Calculated properties

Q: What does DFT-r2SCAN give for hydrogen in an interstitial position in WVSi4 [F222, #22]?
A: The Eb of one added H atom is -1.34 eV, the relaxation volume of one H interstitial is 2.6 Å^3 and the net cell magnetic moment change ΔM for one added H atom is -0.42 Bohr magnetons.

Task: estimate the DFT-r2SCAN result for hydrogen in an interstitial position in WTiB4 [P6/mmm, #191].
Answer: Eb of one added H atom -2.10 eV, relaxation volume of one H interstitial 2.3 Å^3 and net cell magnetic moment change ΔM for one added H atom 0.00 Bohr magnetons

Q: What does DFT-r2SCAN give for hydrogen in an interstitial position in Al9Co2Sr [P6/mmm, #191]?
A: The Eb of one added H atom is -0.15 eV, the relaxation volume of one H interstitial is 2.7 Å^3 and the net cell magnetic moment change ΔM for one added H atom is 0.00 Bohr magnetons.

Q: What does DFT-r2SCAN give for hydrogen in an interstitial position in MgCu4Sn-type Ni4MgLa?
A: The Eb of one added H atom is 0.43 eV, the relaxation volume of one H interstitial is 4.4 Å^3 and the net cell magnetic moment change ΔM for one added H atom is -0.71 Bohr magnetons.